Computed values

- Co(0001) (clean) vs. a-SiO2 (4.1 OH nm⁻²), initial uptake of HfCl4 after the inhibitor butanal (100 Pa; a layer with a one-molecule gap in each cell wherever it stays), precursor at 10 Pa: transition-state theory on optB88-vdW//r2SCAN+rVV10 (no better than guessing on published processes) (remark: r2SCAN+rVV10 missed its lab check on sticking probabilities; first steps on ideal surfaces, not a film's selectivity; one patch of a glass that a learned potential made; the limits are for a further step that takes 1 s or no time; the slab has a lower form; this approach missed its lab check on selectivity; uptake on Co(0001) is rough) lower limit of log10 of the uptake rate on Co(0001) over that on SiO2 (350 °C) -10.1, upper limit of log10 of the uptake rate on Co(0001) over that on SiO2 (350 °C) -8.6